Calculated properties

gaseous SbClBr, name: bromochloroantimony by binary-encounter-Bethe (BEB) theory on Hartree-Fock orbitals with an ωB97M-V threshold (remark: not checked against measurements) → peak electron-impact TICS 11.5 Å², E(σ$_{max}$) for electron-impact ionization 60 eV
In adatom on Cu(111) by GGA-PBEsol (remark: the same calculation in r2SCAN+rVV10 missed its lab check on barriers) → activation energy for adatom hopping along the easiest direction 0.031 eV
gas-phase dissociation GaMe(Me-amd) → Ga(Me-amd) + CH3, Me-amd: N,N'-dimethylacetamidinato by PBE0-D3(BJ)//ωB97X-D3(BJ) (remark: not checked against measurements) → 0 K bond dissociation energy 1.32 eV
bare Ir(111) surface, surface Ir atom (bonded to 9 Ir, and to C of the adsorbate; 0.1 Å above the adsorbate-free surface's top heavy atom; one of 2 alike) beside intact adsorbed RuCp2, coverage 0.98 per nm² by RPBE ΔSCF on r2SCAN+rVV10 geometries (remark: its lab check passed, but had no case like this; partly dissociated, with a bond stretched by over 18%; at best metastable, as a reacted form is lower) → binding energy E$_b$ of the iridium 4f7/2 level with respect to the Fermi energy after calibration to one experimental line 60.53 eV, Ir 4f7/2 core-level shift with respect to the substrate line -0.28 eV